Calculated properties

We ran HSE06 on IrNb5 (space group Cmmm) and found that its density of states within about 0.2 eV of the Fermi level is 0.561 states/eV per atom.